Ba0.5Pb0.5TiO3–BaTiO3 heterointerface grown on NdScO3(001)
functional: a dielectric-dependent hybrid + SOC
hole barrier from the first layer into the second: 0.555 eV
computed first layer's gap: 2.615 eV
computed second layer's gap: 3.153 eV

β-Al1.5Ga0.5O3–β-Al0.75Ga1.25O3 heterointerface grown on β-Al1.5Ga0.5O3(−201)
functional: a dielectric-dependent hybrid + SOC
electron barrier from the first layer into the second: -0.693 eV
computed first layer's gap: 7.043 eV
computed second layer's gap: 6.102 eV

bismuth replacing silicon at the interface between MoSi2(110) and Si(001), 0.56 × 10¹⁴ atoms per square centimeter
functional: r2SCAN
remark: a nearly equal site gives another shift; an idealized interface; this method failed its lab check
shift of the electron barrier (doped less clean): -0.05 eV

TiSi2 (001) (Cmcm) on CaMg2As2 (10-11)
functional: r2SCAN+rVV10 with HSE06 band edges
remark: this method failed a lab check: a barrier's change between two metals on one substrate
electron barrier: 1.24 eV
hole barrier: 0.60 eV

TiN(111)/Si(111) interface with B substituted for Si, 1.95 × 10¹⁴ atoms per square centimeter
functional: HSE06
remark: a lone dopant may differ; an idealized interface; the same calculation in r2SCAN failed its lab check
shift of the electron barrier (doped less clean): 0.26 eV

ZnS (110) with a Rh2Si overlayer
functional: r2SCAN with HSE06 band edges
remark: this method failed a lab check: a barrier's change between two contacts on one III–V crystal; this method failed a lab check: a barrier's change between two nitrides or other such compounds on Si or Ge
electron barrier: 1.35 eV
hole barrier: 2.00 eV

HfSe3 on PtO2
functional: HSE06 with r2SCAN's spin-orbit shift
computed lower sheet's gap: 3.429 eV
computed upper sheet's gap: 1.053 eV

orthorhombic perovskite BaTiO3 (100) covered by Cu2GeTe3 (010)
functional: r2SCAN+rVV10
shortest distance across: 2.07 Å
interface dipole: 2.09 eV

amorphous Hf0.9Si0.1O2 on GaN
functional: r2SCAN with hybrid band edges
remark: a learned potential made the glass; this method failed a lab check: barrier for electrons
electron barrier: 2.138 eV

interface between crystalline Hf and a-Al2O3
functional: r2SCAN with HSE06 band edges
remark: a learned potential made the glass; doubtful
hole barrier: 4.625 eV

In incorporated on Ge or Si sites at the boundary between the Si0.75Ge0.25 layer and the underlying Si(001), 1.69 × 10¹⁴ atoms per square centimeter
functional: r2SCAN
remark: the alloy is an ordered stand-in
energy relative to the main interface site (in place of Si, in the interior of Si): 0.15 eV
energy relative to the main interface site (in place of Si, in the sixth atomic layer of Si): 0.15 eV
energy relative to the main interface site (in place of Si, in the third atomic layer of Si): 0.11 eV
energy relative to the main interface site (in place of Si, in the second atomic layer of Si): 0.10 eV
energy relative to the main interface site (in place of Si, in the first atomic layer of Si): 0.12 eV
energy relative to the main interface site (in place of Si, in the first atomic layer of Si0.75Ge0.25): 0.04 eV

InS (010) on KPrTe2 (0001)
functional: r2SCAN+rVV10 with HSE06 band edges
remark: 4f levels left out
valence offset (film less substrate): -2.14 eV
conduction offset (film less substrate): -1.85 eV

Ta2O5 (100) on YFeO3 (110)
functional: r2SCAN+rVV10 with HSE06 band edges
valence offset (film less substrate): -0.34 eV
conduction offset (film less substrate): 0.72 eV

F-43m InP(110) on F-43m ZnSe(110)
functional: r2SCAN+rVV10
valence offset (film less substrate): 0.49 eV

CaF2 (110) covered by Sr2GeSe4 (100)
functional: r2SCAN+rVV10
work of separation: 0.59 J/m²
shortest distance across: 2.44 Å
interface dipole: 1.00 eV

PtSn (10-10) on CaO (100)
functional: r2SCAN+rVV10 with HSE06 band edges
remark: this method failed a lab check: a barrier's change between two metals on one substrate
electron barrier: 2.23 eV
hole barrier: 3.08 eV